Calculated properties

formula	space group	case	theory	volume [Å³/atom]
Nb4Mo3Pt	Pmmm, no. 47	+3% (001) biaxial strain	DFT (PBEsol)	16.8
Cs5AuBr4	I4/mmm	-	r2SCAN+D3(BJ)-ATM	47.7
Cs2SrCl4	I4/mmm, no. 139	-	PBEsol+D3	37.4
Ta2GeC	R3m	-	DFT (PBEsol)	13.9
In2Al4AsSb5	P3m1, no. 156	-	BLYP	32.8
W3IrPt2	P4/mmm, no. 123	-	r2SCAN meta-GGA	15.2
BaAl2SiSe6	P1	-	DFT-LDA	24.9
VPt2Al	Fm-3m, no. 225	-	SevenNet-0 (machine-learned potential)	15.0